P63/mmc Mg(10-10) on P21/m Ta2Se3(10-1) by r2SCAN+rVV10 → ideal work of separation 0.732 J m⁻², shortest interatomic distance across the interface 2.56 Å, Φ(Mg) − Φ(Ta<sub>2</sub>Se<sub>3</sub>) -0.966 eV
MnTe (10-10) [P6<sub>3</sub>/mmc]/BaSnO<sub>3</sub> (100) [Pm-3m] by r2SCAN+rVV10 → ideal work of separation 0.400 J m⁻², shortest interatomic distance across the interface 2.96 Å, interface dipole potential step ΔV -0.876 eV
Ta (100) [Im-3m]/MgO (100) [Fm-3m] by r2SCAN+rVV10 (remark: this method failed a lab check: work of separation) → ideal work of separation 0.907 J m⁻²
BL NbS<sub>2</sub>Br<sub>2</sub> by r2SCAN+rVV10 (remark: this method failed a lab check: normal stiffness) → normal stiffness 42.5 GPa/nm
BeGa<sub>2</sub>SiAs<sub>4</sub> [I-4] by DFT-r2SCAN → misfit strain for the best symmetry-preserving match to Si(001) 1.0 %, minimal coincident interface area (MCIA) with Si(001) at 2% tolerance 30 Å², misfit strain for the best simple symmetry-preserving match to Si(001) 1.0 %, lattice mismatch strain with Si(001) at the best simple match 1.0 %
ZnF<sub>2</sub> (100) [P4<sub>2</sub>/mnm]/CaTe (100) [Fm-3m], lattice match 2 by r2SCAN+rVV10 → ideal work of separation 0.718 J m⁻², shortest interatomic distance across the interface 2.16 Å, interface dipole potential step ΔV 1.75 eV
IrTa electrode on Al<sub>2</sub>O<sub>3</sub> by DFT-r2SCAN (remark: a learned potential made the glass) → electrode work function (WF) after interface cleavage 4.09 eV, ideal work of separation with unrelaxed surfaces 2.84 J m⁻²
NaI (100) [Fm-3m]/CaMg<sub>2</sub>As<sub>2</sub> (0001) [P-3m1] interface by r2SCAN+rVV10 with HSE06 band edges → VBM of NaI relative to CaMg<sub>2</sub>As<sub>2</sub> -2.60 eV, CBM of NaI relative to CaMg<sub>2</sub>As<sub>2</sub> 0.0272 eV
BeO (10-10) [P6<sub>3</sub>mc]/Mg<sub>3</sub>Sb<sub>2</sub> (10-11) [P-3m1] by r2SCAN+rVV10 → ideal work of separation 0.787 J m⁻², shortest interatomic distance across the interface 2.06 Å, interface dipole potential step ΔV -0.155 eV
SrSe (100) [Fm-3m]/GeAsSe (001) [Pnna] interface by r2SCAN+rVV10 with HSE06 band edges → VBM of SrSe relative to GeAsSe 0.618 eV, CBM of SrSe relative to GeAsSe 1.28 eV
CaO (100) [Fm-3m]/NaErS<sub>2</sub> (10-14) [R-3m] interface by r2SCAN+rVV10 with HSE06 band edges (remark: 4f levels left out) → VBM of CaO relative to NaErS<sub>2</sub> -1.73 eV, CBM of CaO relative to NaErS<sub>2</sub> 0.442 eV
KErS<sub>2</sub> (10-14) [R-3m]/Te<sub>2</sub>O<sub>5</sub> (001) [P2<sub>1</sub>] interface by r2SCAN+rVV10 with HSE06 band edges (remark: 4f levels left out) → VBM of KErS<sub>2</sub> relative to Te<sub>2</sub>O<sub>5</sub> 2.36 eV, CBM of KErS<sub>2</sub> relative to Te<sub>2</sub>O<sub>5</sub> 2.23 eV